PET-OMat-S (machine-learned potential) predicts that LiScPdNi (space group F-43m) (on the lattice of MgScPdNi) has an elastic modulus C11 of 62.71 GPa, an elastic modulus C12 of 68.87 GPa and an elastic modulus C44 of 30.94 GPa.
DFT (r2SCAN) predicts that rhombohedral B2AsN (space group R3m) (remark: doubtful: the cell is unstable against strain in DFT) has an elastic modulus C11 of 230.0 GPa, an elastic modulus C12 of 222.6 GPa, an elastic modulus C13 of 72.53 GPa, an elastic modulus C33 of 549.5 GPa and an elastic modulus C44 of 119.3 GPa.
SevenNet-l3i5 (machine-learned potential) gives Ag5SbO4Te (space group P4/nmm) an elastic modulus C11 of 37.87 GPa, an elastic modulus C12 of 54.25 GPa, an elastic modulus C13 of 39.31 GPa, an elastic modulus C33 of 60.56 GPa and an elastic modulus C44 of 13.64 GPa.
HSE06+D3 gives CO2 (space group Pa-3) (remark: doubtful: the result may have an error that comes from the set-up or the analysis) an elastic modulus C11 of 0.77 GPa and an elastic modulus C12 of -1.62 GPa.
GFN1-xTB (tight binding) predicts that Pt has an elastic modulus C11 of 197.8 GPa, an elastic modulus C12 of 191.8 GPa and an elastic modulus C44 of -30.68 GPa. When it is measured, the C11 is 346.7 GPa (single crystal, 300 K), the C12 is 251 GPa (fcc) and the C44 is 76.5 GPa (fcc).
MACE-MPA-0 (machine-learned potential) predicts that trigonal Ag2Se (space group P-3m1) has an elastic modulus C11 of 95.36 GPa, an elastic modulus C12 of 45.09 GPa, an elastic modulus C13 of 41.85 GPa, an elastic modulus C33 of 56.36 GPa and an elastic modulus C44 of 12.80 GPa.
DFT (r2SCAN) gives Ni (space group Pm-3n) (remark: doubtful: the cell is unstable against strain in DFT) an elastic modulus C11 of 371.6 GPa, an elastic modulus C12 of 114.7 GPa and an elastic modulus C44 of -8.06 GPa.
r2SCAN+D3(BJ) gives ZrMo2Se8 (space group P-3m1) (remark: doubtful: the cell is unstable against strain in DFT) an elastic modulus C11 of 5.36 GPa, an elastic modulus C12 of 107.5 GPa, an elastic modulus C13 of 17.06 GPa, an elastic modulus C33 of 22.27 GPa and an elastic modulus C44 of -36.51 GPa.
DFT (PBEsol) predicts that tetragonal CaMg2P2 (space group I4/mmm) has an elastic modulus C11 of 120.5 GPa, an elastic modulus C12 of 16.73 GPa, an elastic modulus C13 of 21.86 GPa, an elastic modulus C33 of 87.88 GPa and an elastic modulus C44 of -14.97 GPa.
PET-OMAD-S (machine-learned potential) predicts that tetragonal Zr2MoGa2 (space group P4/mbm) has an elastic modulus C11 of 84.44 GPa, an elastic modulus C12 of 252.9 GPa, an elastic modulus C13 of 95.35 GPa, an elastic modulus C33 of 180.9 GPa and an elastic modulus C44 of 91.17 GPa.
SevenNet-l3i5 (machine-learned potential) predicts that tetragonal PdNiSi2 (space group P4mm) (remark: doubtful: it relaxed to a cell whose proportions differ from the given one's by over 8%) has an elastic modulus C11 of 167.2 GPa, an elastic modulus C12 of 172.8 GPa, an elastic modulus C13 of 185.6 GPa, an elastic modulus C33 of 357.8 GPa and an elastic modulus C44 of 69.42 GPa.
DFT (LDA) predicts that rhombohedral SnBiAs2 (space group R3m) (remark: doubtful: the cell is unstable against strain in DFT) has an elastic modulus C11 of 84.12 GPa, an elastic modulus C12 of 40.25 GPa, an elastic modulus C13 of 26.02 GPa, an elastic modulus C33 of 60.33 GPa and an elastic modulus C44 of -2.53 GPa.
PET-OMAD-S (machine-learned potential) predicts that rhombohedral Pt2SiGe2 (space group R3m) has an elastic modulus C11 of 114.0 GPa, an elastic modulus C12 of 90.62 GPa, an elastic modulus C13 of 72.18 GPa, an elastic modulus C33 of 157.9 GPa and an elastic modulus C44 of -16.47 GPa.
SevenNet-l3i5 (machine-learned potential) predicts that trigonal Y2Pt4In3 (space group P-3m1) (remark: doubtful: it relaxed to a cell whose proportions differ from the given one's by over 8%) has an elastic modulus C11 of 156.2 GPa, an elastic modulus C12 of 108.1 GPa, an elastic modulus C13 of 75.12 GPa, an elastic modulus C33 of 102.6 GPa and an elastic modulus C44 of -267.3 GPa.
SevenNet-0 (machine-learned potential) predicts that ZrIn3 (space group I4/mmm) has an elastic modulus C11 of 78.29 GPa, an elastic modulus C12 of 88.67 GPa, an elastic modulus C13 of 53.53 GPa, an elastic modulus C33 of 95.43 GPa and an elastic modulus C44 of 12.41 GPa.
PET-OMAD-S (machine-learned potential) gives tetragonal PdInSn4 (space group P4/mmm) an elastic modulus C11 of 82.68 GPa, an elastic modulus C12 of 46.46 GPa, an elastic modulus C13 of 48.29 GPa, an elastic modulus C33 of 71.15 GPa and an elastic modulus C44 of -4.87 GPa.